Simulation summary

| formula | space group | system | theory | result |
|---|---|---|---|---|
| orthorhombic Cs2Ni3Se4 | Fmmm | free holes | HSE06 with spin–orbit coupling | 900 K Seebeck coefficient when doped to 1e+18 carriers per cubic centimeter 706 μV/K; 900 K Seebeck coefficient when doped to 1e+19 carriers per cubic centimeter 508 μV/K; 900 K Seebeck coefficient when doped to 1e+20 carriers per cubic centimeter 310 μV/K; 900 K Seebeck coefficient when doped to 1e+21 carriers per cubic centimeter 115 μV/K |
| LaCuW2O8 | P-1 | holes | HSE06 with spin–orbit coupling | 900 K Seebeck coefficient when doped to 1e+18 carriers per cubic centimeter 770 μV/K; 900 K Seebeck coefficient when doped to 1e+19 carriers per cubic centimeter 572 μV/K; 900 K Seebeck coefficient when doped to 1e+20 carriers per cubic centimeter 373 μV/K; 900 K Seebeck coefficient when doped to 1e+21 carriers per cubic centimeter 173 μV/K |
| pseudocubic P4Si3 | P-43m | free holes | HSE06 with spin–orbit coupling | 900 K Seebeck coefficient when doped to 1e+18 carriers per cubic centimeter 587 μV/K; 900 K Seebeck coefficient when doped to 1e+19 carriers per cubic centimeter 578 μV/K; 900 K Seebeck coefficient when doped to 1e+20 carriers per cubic centimeter 384 μV/K; 900 K Seebeck coefficient when doped to 1e+21 carriers per cubic centimeter 195 μV/K |
| monoclinic AgPS3 | C2/m | free holes | r2SCAN with spin–orbit coupling | 900 K Seebeck coefficient when doped to 1e+18 carriers per cubic centimeter 788 μV/K; 900 K Seebeck coefficient when doped to 1e+19 carriers per cubic centimeter 592 μV/K; 900 K Seebeck coefficient when doped to 1e+20 carriers per cubic centimeter 393 μV/K; 900 K Seebeck coefficient when doped to 1e+21 carriers per cubic centimeter 195 μV/K |
| orthorhombic BaO3Si | P2_12_12_1 | electron carriers | HSE06 with spin–orbit coupling | 900 K Seebeck coefficient when doped to 1e+18 carriers per cubic centimeter -531 μV/K; 900 K Seebeck coefficient when doped to 1e+19 carriers per cubic centimeter -334 μV/K; 900 K Seebeck coefficient when doped to 1e+20 carriers per cubic centimeter -154 μV/K |
| rhombohedral CdInSbSe | R3m | electron carriers | HSE06 with spin–orbit coupling | 900 K Seebeck coefficient when doped to 1e+18 carriers per cubic centimeter -92 μV/K; 900 K Seebeck coefficient when doped to 1e+19 carriers per cubic centimeter -140 μV/K |
| orthorhombic O3SeSr | Pnma | electron carriers | HSE06 with spin–orbit coupling | 900 K Seebeck coefficient when doped to 1e+18 carriers per cubic centimeter -788 μV/K; 900 K Seebeck coefficient when doped to 1e+19 carriers per cubic centimeter -590 μV/K; 900 K Seebeck coefficient when doped to 1e+20 carriers per cubic centimeter -391 μV/K; 900 K Seebeck coefficient when doped to 1e+21 carriers per cubic centimeter -190 μV/K |
| NaCl-type SbSc | - | free holes | HSE06 with spin–orbit coupling | 900 K Seebeck coefficient when doped to 1e+18 carriers per cubic centimeter -15 μV/K; 900 K Seebeck coefficient when doped to 1e+19 carriers per cubic centimeter -15 μV/K; 900 K Seebeck coefficient when doped to 1e+20 carriers per cubic centimeter -14 μV/K; 900 K Seebeck coefficient when doped to 1e+21 carriers per cubic centimeter -1 μV/K |